{"compound": "K3Na2AuO2Te", "space_group": "No. 115", "method": "LDA", "cell volume per atom [A^3/atom]": 25}
{"compound": "Ag4SF2", "space_group": "No. 139", "method": "r2SCAN+D3(BJ)", "cell volume per atom [A^3/atom]": 19}